Calculated properties

Ba3Nd2F12 (barium neodymium fluoride) [P-6, no. 174] | DFT-LDA | shear modulus 30 GPa | Young's modulus 79 GPa